Simulation summary

TaTi2Cr3P3 (Amm2) by hybrid DFT (HSE06) (remark: doubtful: it includes the strain energy of another functional's geometry) => mixing energy relative to TaCrP and TiCrP in the P-62m structure -39.79 meV/atom
Ta2TiCr3P3 (Amm2) by LDA (VWN) (remark: doubtful: it includes the strain energy of another functional's geometry) => mixing energy relative to TaCrP and TiCrP in the P-62m structure -21.24 meV/atom